DFT results

r²SCAN run on InIrO4 [I41md, No. 109], Ir-193 Moessbauer spectrometry finished: isomer shift against Ir metal (Ir) = -0.26 mm/s
r²SCAN run on Nb2MoIr [P4/mmm], 193Ir Mössbauer spectrum finished: isomer shift against Ir metal (Ir) = 1.45 mm/s
r²SCAN run on Rh2IrAu [P4/mmm, No. 123], Ir-193 Moessbauer spectrometry finished: isomer shift against Ir metal (Ir) = 0.58 mm/s
r²SCAN run on Ir2MoIn [P4/mmm, No. 123], Ir-193 Moessbauer spectrometry finished: isomer shift against Ir metal (Ir) = 0.28 mm/s
r²SCAN run on IrPt4Cu3 [I4/mmm, No. 139], Ir-193 Moessbauer spectrometry finished: isomer shift against Ir metal (Ir) = -0.38 mm/s
r²SCAN run on YIrPtSi2 [P4/nmm, No. 129], Ir-193 Moessbauer spectrometry finished: isomer shift against Ir metal (Ir) = -0.09 mm/s
r²SCAN+rVV10 run on Rb2CuIrCl6 [P-3m1, No. 164], Ir-193 Moessbauer spectrometry finished: isomer shift against Ir metal (Ir) = -2.18 mm/s
r²SCAN run on Y6IrIn2 [Amm2], 193Ir Mössbauer spectrum finished: isomer shift against Ir metal (Ir) = 2.35 mm/s
r²SCAN run on Ni4IrPd [P4/mmm, No. 123], Ir-193 Moessbauer spectrometry finished: isomer shift against Ir metal (Ir) = 0.64 mm/s
r²SCAN+rVV10 run on HgIrBr6 [C2/m, No. 12], Ir-193 Moessbauer spectrometry finished: isomer shift against Ir metal (Ir) = -1.20 mm/s
r²SCAN run on Ni2IrGa [P4/mmm, No. 123], Ir-193 Moessbauer spectrometry finished: isomer shift against Ir metal (Ir) = -0.01 mm/s
r²SCAN run on CaMgIrSn [Cmc21, No. 36], Ir-193 Moessbauer spectrometry finished: isomer shift against Ir metal (Ir) = 0.52 mm/s
r²SCAN run on VRh2Ir [Ama2], 193Ir Mössbauer spectrum finished: isomer shift against Ir metal (Ir) = 1.09 mm/s
r²SCAN run on Hf2Ti3Ir [P63/mmc, No. 194], Ir-193 Moessbauer spectrometry finished: isomer shift against Ir metal (Ir) = 2.24 mm/s
r²SCAN run on Rb3IrF7 [Cm], 193Ir Mössbauer spectrum finished: isomer shift against Ir metal (Ir) = -1.66 mm/s
r²SCAN run on Ba6IrPtAg2 [R3, No. 146], Ir-193 Moessbauer spectrometry finished: isomer shift against Ir metal (Ir) = 3.14 mm/s
r²SCAN run on IrCuIn2 [Amm2, No. 38], Ir-193 Moessbauer spectrometry finished: isomer shift against Ir metal (Ir) = -0.95 mm/s
r²SCAN run on Ir2ZrGe [Cmcm], 193Ir Mössbauer spectrum finished: isomer shift against Ir metal (Ir) = 0.03 mm/s
r²SCAN run on MgIr2In4 [R-3m, No. 166], Ir-193 Moessbauer spectrometry finished: isomer shift against Ir metal (Ir) = 0.43 mm/s
r²SCAN run on Sc6IrSb2 [P-62m, No. 189], Ir-193 Moessbauer spectrometry finished: isomer shift against Ir metal (Ir) = 2.49 mm/s
r²SCAN run on TiTa5Ir2 [P-4m2, No. 115], Ir-193 Moessbauer spectrometry finished: isomer shift against Ir metal (Ir) = 1.52 mm/s
r²SCAN run on TiFeIr2 [P4/mmm, No. 123], Ir-193 Moessbauer spectrometry finished: isomer shift against Ir metal (Ir) = 0.92 mm/s
r²SCAN run on CaIrSn3 [I4mm, No. 107], Ir-193 Moessbauer spectrometry finished: isomer shift against Ir metal (Ir) = -0.28 mm/s
r²SCAN run on La2IrPdC [P4/mmm], 193Ir Mössbauer spectrum finished: isomer shift against Ir metal (Ir) = 1.84 mm/s